Calculated properties

- (La, Ga) co-substituted perovskite CaTiO<sub>3</sub> (1 La on Ca sites and 1 Ga on Ti sites per 8 formula units), single SQS, zero stress, space group P1, pseudocubic axes with a ≤ b ≤ c: GGA-PBEsol (remark: the same calculation in PBEsol on the r2SCAN+rVV10 structure missed its lab check) a-axis high-frequency permittivity ε<sub>∞</sub> 5.94, ε<sub>∞</sub> along b 5.93, ε<sub>∞</sub> along c 5.94
- perovskite compound SrHfO<sub>3</sub>, (111) film at 0% biaxial strain, space group Pnma, pseudocubic axes a ≤ b ≤ c: GGA-PBEsol (remark: the same calculation in PBEsol on the r2SCAN+rVV10 structure missed its lab check) a-axis high-frequency permittivity ε<sub>∞</sub> 4.42, ε<sub>∞</sub> along b 4.45, ε<sub>∞</sub> along c 4.45
- anatase-structured TiO<sub>2</sub>–ZrO<sub>2</sub> ordered as a (001) superlattice, 1 and 1 cation planes in turn, stress-free, space group C2, the ideal anatase cell's axes a ≤ b: PBEsol on r²SCAN+rVV10 geometries (remark: this method missed its lab check) a-axis high-frequency permittivity ε<sub>∞</sub> 5.40, ε<sub>∞</sub> along b 5.40, ε<sub>∞</sub> along c 5.03
- rutile TiO2 with 2 La for Ti and 1 O vacancy in 8 formula units, lowest arrangement found, (001) film at 0% biaxial strain, space group P1, the ideal rutile cell's axes a ≤ b: PBEsol on r²SCAN+rVV10 geometries (remark: this method missed its lab check; the rutile cell is partly reconstructed) a-axis high-frequency permittivity ε<sub>∞</sub> 4.95, ε<sub>∞</sub> along b 5.05, ε<sub>∞</sub> along c 5.43
- perovskite SrTiO<sub>3</sub>/CaZrO<sub>3</sub> (111) superlattice, 2 and 2 cation planes in turn, stress-free, space group R3, pseudocubic axes a ≤ b ≤ c: LDA (remark: the same calculation in PBEsol on the r2SCAN+rVV10 structure missed its lab check) a-axis high-frequency permittivity ε<sub>∞</sub> 5.16, ε<sub>∞</sub> along b 5.16, ε<sub>∞</sub> along c 5.17
- rutile TiO2 with 2 Ge for Ti in 8 formula units, one quasi-random cell, stress-free, space group Cm, the ideal rutile cell's axes a ≤ b: r²SCAN+rVV10 (remark: not checked against measurements; from finite fields, so perhaps 2-3% low) a-axis high-frequency permittivity ε<sub>∞</sub> 5.74, ε<sub>∞</sub> along b 5.74, ε<sub>∞</sub> along c 6.72
- perovskite compound SmScO<sub>3</sub>, Pnma (No. 62), unstressed, pseudo-cubic axes ordered a ≤ b ≤ c: GGA-PBEsol (remark: the same calculation in PBEsol on the r2SCAN+rVV10 structure missed its lab check) a-axis high-frequency permittivity ε<sub>∞</sub> 4.72, ε<sub>∞</sub> along b 4.98, ε<sub>∞</sub> along c 4.98
- a (111) superlattice of perovskite SrTiO3 and LaScO3, 2 and 2 cation planes in turn, stress-free, space group P1, pseudocubic axes a ≤ b ≤ c: PBEsol on r²SCAN+rVV10 geometries (remark: this method missed its lab check) a-axis high-frequency permittivity ε<sub>∞</sub> 5.41, ε<sub>∞</sub> along b 5.46, ε<sub>∞</sub> along c 5.46
- Sr<sub>2</sub>TiO<sub>4</sub>:La,Na (RP structure, 2 La_Sr and 2 Na_Sr per 4 f.u.), lowest arrangement found, stress-free, space group Cmm2, the ideal Ruddlesden-Popper cell's axes a ≤ b: GGA-PBEsol (remark: the same calculation in PBEsol on the r2SCAN+rVV10 structure missed its lab check) a-axis high-frequency permittivity ε<sub>∞</sub> 5.07, ε<sub>∞</sub> along b 5.08, ε<sub>∞</sub> along c 4.62
- 8-formula-unit SrTiO<sub>3</sub> perovskite supercell with 4 Ca substituted for Sr, single quasirandom Pm structure, (001) thin film at a biaxial misfit strain of +1%, pseudocubic lattice parameters a ≤ b: LDA (remark: the same calculation in PBEsol on the r2SCAN+rVV10 structure missed its lab check; for one orientation of the dopants) a-axis high-frequency permittivity ε<sub>∞</sub> 5.63, ε<sub>∞</sub> along b 5.97, ε<sub>∞</sub> along c 6.11
- rutile TiO<sub>2</sub> supercell (8 formula units) with 1 Zr substituting for Ti, (101)-oriented film fully strained on RuO<sub>2</sub>, P-1 symmetry, axes of the ideal rutile cell: PBEsol on r²SCAN+rVV10 geometries (remark: this method missed its lab check; for one orientation of the dopants) a-axis high-frequency permittivity ε<sub>∞</sub> 7.18, ε<sub>∞</sub> along b 6.92, ε<sub>∞</sub> along c 8.16
- anatase TiO2 with 1 Mg for Ti and 2 F for O in 8 formula units, lowest arrangement found, stress-free, space group Cm, the ideal anatase cell's axes a ≤ b: GGA-PBEsol (remark: the same calculation in PBEsol on the r2SCAN+rVV10 structure missed its lab check) a-axis high-frequency permittivity ε<sub>∞</sub> 6.03, ε<sub>∞</sub> along b 5.42, ε<sub>∞</sub> along c 5.36
- anatase TiO<sub>2</sub>:Zr (1 Zr_Ti per 8 f.u.), P-42m, stress-free, parent anatase axes with a ≤ b: PBEsol on r²SCAN+rVV10 geometries (remark: this method missed its lab check) a-axis high-frequency permittivity ε<sub>∞</sub> 6.56, ε<sub>∞</sub> along b 6.56, ε<sub>∞</sub> along c 5.95
- defective SrHfO<sub>3</sub> in the perovskite structure with 1 O vacancy and 2 Hf-site Ga per 8 f.u., lowest arrangement found, stress-free, space group Amm2, pseudocubic axes a ≤ b ≤ c: GGA-PBEsol (remark: the same calculation in PBEsol on the r2SCAN+rVV10 structure missed its lab check; its symmetry isn't settled) a-axis high-frequency permittivity ε<sub>∞</sub> 4.41, ε<sub>∞</sub> along b 4.41, ε<sub>∞</sub> along c 4.28
- rock-salt MgO supercell with 2 of its 16 Mg atoms replaced by Be, one quasi-random cell, (001) film clamped to the lattice of NbN, space group P1, pseudocubic axes a ≤ b: GGA-PBEsol (remark: the same calculation in PBEsol on the r2SCAN+rVV10 structure missed its lab check) a-axis high-frequency permittivity ε<sub>∞</sub> 3.27, ε<sub>∞</sub> along b 3.28, ε<sub>∞</sub> along c 3.16
- (La, Al) co-substituted perovskite SrTiO<sub>3</sub> (1 La on Sr sites and 1 Al on Ti sites per 4 formula units), lowest arrangement found, (001) film clamped to the lattice of SrMoO3, space group P1, pseudocubic axes a ≤ b: LDA (remark: the same calculation in PBEsol on the r2SCAN+rVV10 structure missed its lab check; for one orientation of the dopants) a-axis high-frequency permittivity ε<sub>∞</sub> 5.59, ε<sub>∞</sub> along b 5.66, ε<sub>∞</sub> along c 5.70
- perovskite SrTiO3, (001) film clamped to the lattice of SrVO3, space group I4cm, pseudocubic axes a ≤ b: LDA (remark: the same calculation in PBEsol on the r2SCAN+rVV10 structure missed its lab check) a-axis high-frequency permittivity ε<sub>∞</sub> 6.31, ε<sub>∞</sub> along b 6.31, ε<sub>∞</sub> along c 5.98
- rutile TiO<sub>2</sub> codoped with 2 Ga_Ti and 2 Ta_Ti per 8 f.u., lowest-energy config. found, stress = 0, SG Cm, ideal rutile axes, a ≤ b: PBEsol on r²SCAN+rVV10 geometries (remark: this method missed its lab check) a-axis high-frequency permittivity ε<sub>∞</sub> 5.98, ε<sub>∞</sub> along b 5.98, ε<sub>∞</sub> along c 6.76
- defective SrTiO<sub>3</sub> in the perovskite structure with 1 O vacancy and 1 Ti-site Mg per 4 f.u., lowest-energy configuration found, zero stress, space group Pm, pseudocubic axes with a ≤ b ≤ c: PBEsol on r²SCAN+rVV10 geometries (remark: this method missed its lab check) a-axis high-frequency permittivity ε<sub>∞</sub> 5.12, ε<sub>∞</sub> along b 5.08, ε<sub>∞</sub> along c 5.03
- rutile TiO2 with 2 Al for Ti and 1 O vacancy in 8 formula units, lowest arrangement found, (101) film at -1% biaxial strain, space group P1, the ideal rutile cell's axes: LDA (remark: the same calculation in PBEsol on the r2SCAN+rVV10 structure missed its lab check) a-axis high-frequency permittivity ε<sub>∞</sub> 5.70, ε<sub>∞</sub> along b 5.68, ε<sub>∞</sub> along c 6.56
- perovskite SrTiO<sub>3</sub>/SrZrO<sub>3</sub> (111) superlattice, 2 and 2 cation planes in turn, stress-free, space group Pc, pseudocubic axes a ≤ b ≤ c: PBEsol on r²SCAN+rVV10 geometries (remark: this method missed its lab check) a-axis high-frequency permittivity ε<sub>∞</sub> 5.38, ε<sub>∞</sub> along b 5.40, ε<sub>∞</sub> along c 5.40
- rutile TiO2 with 2 Nd for Ti and 1 O vacancy in 16 formula units, lowest arrangement found, stress-free, space group P1, the ideal rutile cell's axes a ≤ b: GGA-PBEsol (remark: the same calculation in PBEsol on the r2SCAN+rVV10 structure missed its lab check; the rutile cell is partly reconstructed; the rutile cell can't hold a distortion that may lower it) a-axis high-frequency permittivity ε<sub>∞</sub> 6.03, ε<sub>∞</sub> along b 6.10, ε<sub>∞</sub> along c 6.94
- perovskite compound SrZrO<sub>3</sub>, biaxially strained (001) film, ε = -2%, space group P21/m, pseudo-cubic frame with a ≤ b: GGA-PBEsol (remark: the same calculation in PBEsol on the r2SCAN+rVV10 structure missed its lab check) a-axis high-frequency permittivity ε<sub>∞</sub> 4.67, ε<sub>∞</sub> along b 4.65, ε<sub>∞</sub> along c 4.70
- perovskite SrTiO<sub>3</sub> supercell of 4 formula units with 2 Sr replaced by Nd and another 1 Sr removed, lowest-energy config. found, stress = 0, SG Cm, pseudocubic a ≤ b ≤ c: PBEsol on r²SCAN+rVV10 geometries (remark: this method missed its lab check) a-axis high-frequency permittivity ε<sub>∞</sub> 6.38, ε<sub>∞</sub> along b 6.34, ε<sub>∞</sub> along c 6.29
- perovskite compound LaLuO<sub>3</sub>, Pnma (No. 62), unstressed, pseudo-cubic axes ordered a ≤ b ≤ c: GGA-PBEsol (remark: the same calculation in PBEsol on the r2SCAN+rVV10 structure missed its lab check) a-axis high-frequency permittivity ε<sub>∞</sub> 4.71, ε<sub>∞</sub> along b 4.71, ε<sub>∞</sub> along c 4.50
- a (101) superlattice of rutile TiO2 and SnO2, 1 and 1 cation planes in turn, stress-free, space group Pc, the ideal rutile cell's axes: LDA (remark: the same calculation in PBEsol on the r2SCAN+rVV10 structure missed its lab check) a-axis high-frequency permittivity ε<sub>∞</sub> 5.52, ε<sub>∞</sub> along b 5.64, ε<sub>∞</sub> along c 6.31
- anatase TiO<sub>2</sub>:Zr (5 Zr_Ti per 8 f.u.), one quasirandom arrangement, vanishing stress tensor, sp. gr. P2, ideal anatase crystal axes labeled so that a ≤ b: LDA (remark: the same calculation in PBEsol on the r2SCAN+rVV10 structure missed its lab check) a-axis high-frequency permittivity ε<sub>∞</sub> 5.33, ε<sub>∞</sub> along b 5.33, ε<sub>∞</sub> along c 4.93
- rock-salt MgO supercell with 2 of its 16 Mg atoms replaced by Be, one quasi-random cell, (111) film clamped to the lattice of VN, space group P1, pseudocubic axes a ≤ b ≤ c: PBEsol on r²SCAN+rVV10 geometries (remark: this method missed its lab check) a-axis high-frequency permittivity ε<sub>∞</sub> 3.16, ε<sub>∞</sub> along b 3.16, ε<sub>∞</sub> along c 3.18
- anatase polymorph of TiO<sub>2</sub> with 2 Y and 1 Mo incorporated substitutionally at Ti sites for every 8 formula units, most stable of the configurations tested, unstressed, P1 space group, axes in the ideal anatase setting with a ≤ b: PBEsol on r²SCAN+rVV10 geometries (remark: this method missed its lab check; the anatase cell is partly reconstructed) a-axis high-frequency permittivity ε<sub>∞</sub> 5.55, ε<sub>∞</sub> along b 5.87, ε<sub>∞</sub> along c 5.13
- Ruddlesden–Popper (RP) compound Sr<sub>2</sub>HfO<sub>4</sub>, (001) film, 0% epitaxial strain, P42/ncm phase, ideal RP cell axes, a ≤ b: PBEsol on r²SCAN+rVV10 geometries (remark: this method missed its lab check) a-axis high-frequency permittivity ε<sub>∞</sub> 4.09, ε<sub>∞</sub> along b 4.09, ε<sub>∞</sub> along c 4.09
- 8-formula-unit SrTiO<sub>3</sub> perovskite supercell with 6 Hf substituted for Ti, single SQS, zero stress, space group P21, pseudocubic axes with a ≤ b ≤ c: PBEsol on r²SCAN+rVV10 geometries (remark: this method missed its lab check) a-axis high-frequency permittivity ε<sub>∞</sub> 4.79, ε<sub>∞</sub> along b 4.80, ε<sub>∞</sub> along c 4.66
- rutile TiO<sub>2</sub> codoped with 2 Al_Ti and 1 Mo_Ti per 8 f.u., lowest-energy ordering found, stress-free Imm2 structure, ideal rutile setting with a ≤ b: PBEsol on r²SCAN+rVV10 geometries (remark: this method missed its lab check) a-axis high-frequency permittivity ε<sub>∞</sub> 6.04, ε<sub>∞</sub> along b 6.04, ε<sub>∞</sub> along c 6.88